According to DFT (r2SCAN), In$_2$SnO$_5$ (Cmcm, #63) has a crystallographic density D$_x$ of 6.29 g/cm^3, a signed distance to the hull of all other phases (positive above) of 58 meV/atom and a cohesive energy (E$_{coh}$) of 4.58 eV/atom.